crystal	symmetry	system	method	result
Cs3K3TeS2Se3	R3, No. 146	-	SevenNet-0 (machine-learned potential)	bulk modulus B 13 GPa
HfZr7N8	P-6m2	-	DFT-HSE06	density of states within about 0.4 eV of the Fermi energy 0.204 states/eV per atom
Sc6As2SeS	Pm, No. 6	-	DFT-HSE06	calculated energy gap 0.00 eV
MgAu5Cu4 intermetallic	P4/mmm, No. 123	neutral magnesium vacancy defect (Vac_Mg), 40 atoms/cell	optB88-vdW	density of states within about 0.4 eV of the Fermi energy 0.297 states/eV per atom
In2Ga2N3As	R3m, No. 160	neutral nitrogen vacancy defect (Vac_N) (next to 1 Ga), 32-atom cell, μi = μi(pure element)	PET-MAD-S 1.6 (machine-learned potential)	defect formation energy 1.65 eV
YCo4Ga8 intermetallic	I4/mmm, No. 139	neutral interstitial hydrogen atom (H_i), 26 atoms/cell	DFT-PBEsol	density of states within about 0.4 eV of the Fermi energy 0.652 states/eV per atom
BaRu2O6 (barium ruthenium oxide)	Pbam, No. 55	(1 0 0) slab, 6.0 Å thick film	DFT-r2SCAN	calculated energy gap 0.00 eV
1T-hafnium ditelluride	P-3m1, No. 164	-	rVV10	volume 31.3 Å^3/atom
Mg2Ir3Zn3 intermetallic	Amm2, No. 38	neutral interstitial nitrogen atom (N_i), 24 atoms/cell	DFT-PBEsol	density of states within about 0.4 eV of the Fermi energy 0.518 states/eV per atom
RaPo	Fm-3m, No. 225	(0 0 1) slab, 14.6 Å thick film	WC	calculated energy gap 1.53 eV
calcium nitride chloride	P6_3/mmc, No. 194	(11-20) slab, 7.2 Å thick film	DFT-HSE06	average nearest-neighbor distance 2.399 angstrom; distance between the top and bottom atomic planes of the slab 6.337 angstrom; min. internuclear distance 2.221 angstrom
CdHgZn2Te4	Cm	(010) surface, 6.6 Å film	DFT-r2SCAN	E_vac − E_VBM 5.55 eV